Calculated properties

r2SCAN+rVV10 gives an inhibitor layer of isopropanol (bound by iPrOH + OH* → C3H7O* + H2O) on amorphous HfO₂ with 6.7×10¹⁴ OH/cm² (1.19 nm² cell) (remark: this method missed its lab check on layers' densities and losses; one patch of a glass that a learned potential made; the full layer is unfavourable at 200 °C and 100 Pa) a reaction energy per added molecule (from 4.2 to 5 per nm²) of 0.38 eV and a reaction energy per added molecule (from 5 to 5.9 per nm²) of 1.37 eV.